{"compound": "hexagonal La₂O₃(0001) hydroxylated to 10.0 OH groups/nm²", "system": "C atom (in C3H8AlO2; bonded to H, O and 2 C) of the adsorbed product of the step O-AlMe(OiPr)* + H2O → O-Al(OH)(OiPr)* + CH4 (earlier: AlMe2(OiPr) monomer binds at O-H and loses Me as CH4), 0.83 nm⁻² coverage", "method": "r2SCAN ΔSCF on r2SCAN+rVV10 geometries", "remark": "not checked against measurements; one of several forms of this termination; the surface is metastable, as it has a lower form; the product may have lower forms", "initial-state part of the C 1s shift (relative to C bonded to H, O and 2 C in gaseous AlMe2(OiPr)) [eV]": -0.47}
{"compound": "Ru(0001) surface with a monolayer of hydrogen adsorbed at fcc hollow sites", "system": "C atom (in C12H33HfN4, which has no bond to the surface; bonded to 2 H, N and C; C-N 1.50 Å, C-C 1.51 Å; one of 3 alike) of reacted Hf(NEtMe)4 (turned into C12H33HfN4 (with H from the slab, with no bond to the surface)), 0.63 nm⁻² coverage", "method": "r2SCAN ΔSCF on r2SCAN+rVV10 geometries", "remark": "not checked against measurements; other products may be lower", "initial-state part of the C 1s shift (relative to C bonded to 2 H, N and C in gaseous Hf(NEtMe)4, after adding the adsorbate-free surface's work function) [eV]": 2.30}
{"compound": "pristine C54 TiSi₂(001)", "system": "C atom (bonded to H and 2 C; one of 4 alike) of intact adsorbed RuCp2, 0.64 nm⁻² coverage", "method": "r2SCAN ΔSCF on r2SCAN+rVV10 geometries", "remark": "not checked against measurements; the thin slab distorts; the surface is metastable, as it has a lower form; partly dissociated, with a bond stretched by over 18%; a bond of the surface opens", "initial-state part of the C 1s shift (relative to C bonded to H, 2 C and Ru in gaseous RuCp2, after adding the adsorbate-free surface's work function) [eV]": -0.08, "final-state (screening) part of the C 1s shift (relative to C bonded to H, 2 C and Ru in gaseous RuCp2, after adding the adsorbate-free surface's work function) [eV]": -2.28}
{"compound": "4H-SiC", "system": "hydrogen–aluminum defect pair (Hᵢ–Al_Si), 4H polytype, charge 0, on the Si site with 4 C at 1.88 to 1.89 Å, atom: C with 1 H at 1.10 Å and 3 Si at 1.88 to 1.89 Å, 1.1 Å from the defect", "method": "r2SCAN ΔSCF", "remark": "such values missed their lab check", "initial-state part of the C 1s shift (relative to the same site in the perfect crystal) [eV]": 0.56, "final-state (screening) part of the C 1s shift (relative to the same site in the perfect crystal) [eV]": 0.09}
{"compound": "clean TiN(100)", "system": "C atom (bonded to 3 H and B, and to Ti of the surface; one of 2 alike) of intact adsorbed BMe3, 0.86 nm⁻² coverage", "method": "r2SCAN ΔSCF on r2SCAN+rVV10 geometries", "remark": "not checked against measurements", "initial-state part of the C 1s shift (relative to C bonded to 3 H and B in gaseous BMe3, after adding the adsorbate-free surface's work function) [eV]": -0.08}
{"compound": "hydroxyl-covered (0001) face of alpha-Al₂O₃ bearing 15.3 bridged OH groups per square nanometre", "system": "C atom (in C4H12NSi; bonded to 3 H and N; one of 2 alike) of the adsorbed product of the step O-H* + SiMe2(NMe2)2 → O-SiMe2(NMe2)* + HNMe2, 0.73 nm⁻² coverage", "method": "r2SCAN ΔSCF on r2SCAN+rVV10 geometries", "remark": "not checked against measurements; the product may have lower forms", "initial-state part of the C 1s shift (relative to C bonded to 3 H and N in gaseous SiMe2(NMe2)2) [eV]": -0.10}
{"compound": "Si(100)(2×1) with 0.5 ML OH and 0.5 ML H paired on each dimer, with OH confined to one side of the row", "system": "C atom (bonded to 3 H and N; one of 10 alike) of intact adsorbed Ta(NMe2)5, 0.85 nm⁻² coverage", "method": "r2SCAN ΔSCF on r2SCAN+rVV10 geometries", "remark": "not checked against measurements; the surface is metastable, as it has a lower form", "initial-state part of the C 1s shift (relative to C bonded to 3 H and N in gaseous Ta(NMe2)5) [eV]": 0.10}
{"compound": "cubic diamond (C)", "system": "substitutional nickel atom (Ni_C), charge +2, atom: C with 3 C at 1.50 Å and 1 Ni at 1.77 Å, 1.8 Å from the defect", "method": "r2SCAN ΔSCF", "remark": "such values missed their lab check; one k-point can split like atoms by about 0.3 eV", "initial-state part of the C 1s shift (relative to the perfect crystal) [eV]": 1.88}
{"compound": "β-Si3N4", "space_group": "P63/m", "system": "C on Si's site next to Hf on Si's site, charge 0, atom: C with 3 N at 1.35 to 1.40 Å, part of the defect", "method": "r2SCAN ΔSCF", "remark": "such values missed their lab check", "initial-state part of the C 1s shift (relative to C on Si's site at charge 0) [eV]": -0.42}
{"compound": "hydroxylated monoclinic (1̄11) HfO₂ with surface densities of 2.3 × 10¹⁴ cm⁻² terminal OH, 2.3 × 10¹⁴ cm⁻² bridging OH and 2.3 × 10¹⁴ cm⁻² H₂O", "system": "C atom (in C5HF6O2; bonded to O and 2 C; one of 2 alike) of reacted hexafluoroacetylacetone (enol) (split into C5HF6O2 (on Hf) and H (on O)), 0.76 nm⁻² coverage", "method": "r2SCAN ΔSCF on r2SCAN+rVV10 geometries", "remark": "not checked against measurements; other products may be lower", "initial-state part of the C 1s shift (relative to C bonded to O and 2 C in gaseous Hhfac, a mean over 2 such atoms) [eV]": -0.65}
{"compound": "clean Cu(111)", "system": "C atom (in C8H13Pt; bonded to H, 2 C and Pt; one of 4 alike) of the adsorbed product of the step Pt(MeCp)Me3 → Pt(MeCp)Me2* + Me*, 1.14 nm⁻² coverage", "method": "r2SCAN ΔSCF on r2SCAN+rVV10 geometries", "remark": "not checked against measurements; the product may have lower forms", "initial-state part of the C 1s shift (relative to C bonded to H, 2 C and Pt in gaseous Pt(MeCp)Me3, C-C 1.43 Å, C-Pt 2.33 Å, after adding the adsorbate-free surface's work function) [eV]": 1.46}
{"compound": "bare, distorted (100) surface of cubic TaN", "system": "C atom (bonded to 3 H and N; one of 3 alike) of intact adsorbed NMe3, 0.65 nm⁻² coverage", "method": "r2SCAN ΔSCF on r2SCAN+rVV10 geometries", "remark": "not checked against measurements; the thin slab distorts; the surface is metastable, as it has a lower form; the slab is probably too thin, so it may be 0.4 eV off", "initial-state part of the C 1s shift (relative to C bonded to 3 H and N in gaseous NMe3, after adding the adsorbate-free surface's work function) [eV]": 1.26}
{"compound": "clean In₀.₅Ga₀.₅As(110)", "system": "C atom (bonded to 2 C and N) of intact adsorbed aniline, 0.69 nm⁻² coverage", "method": "r2SCAN ΔSCF on r2SCAN+rVV10 geometries", "remark": "not checked against measurements; the alloy is an ordered stand-in", "initial-state part of the C 1s shift (relative to C bonded to N and 2 C in gaseous aniline) [eV]": 1.48}
{"compound": "pristine NiSi(010) in the Pnma setting with b as the smallest lattice parameter", "system": "C atom (bonded to O and Co, and to Ni of the surface) of intact adsorbed CoCp(CO)2, 0.89 nm⁻² coverage", "method": "r2SCAN ΔSCF on r2SCAN+rVV10 geometries", "remark": "not checked against measurements; the thin slab distorts; the surface is metastable, as it has a lower form; partly dissociated, with a bond stretched by over 18%", "initial-state part of the C 1s shift (relative to C bonded to O and Co in gaseous CoCp(CO)2, after adding the adsorbate-free surface's work function) [eV]": 0.37}
{"compound": "monoclinic Ga₂O₃", "system": "carbon–beryllium defect pair (C_O–Be_Ga), charge +3, on the Ga site with 6 O at 1.94 to 2.07 Å and the O site with 4 Ga at 1.87 to 2.07 Å, atom: C with 2 O at 1.30 Å and 1 Ga at 2.07 Å, part of the defect", "method": "r2SCAN ΔSCF", "remark": "such values missed their lab check", "initial-state part of the C 1s shift (relative to interstitial C at charge +4) [eV]": -2.55}